Calculated properties

[DFT (LDA)] Pb2TiO4 in #139, P = 6 GPa: theoretical direct band gap = 1.360 eV
[DD-PBE0] Hf5SnN8 in F-43m: theoretical direct band gap = 1.880 eV
[HLE16] SiP2O6F2 in #147, +0.75% (0001) biaxial strain: theoretical direct band gap = 7.292 eV
[HSEsol] BaCaTi2O6 in #8, lattice parameters set to BaSrTi2O6 values: theoretical direct band gap = 3.861 eV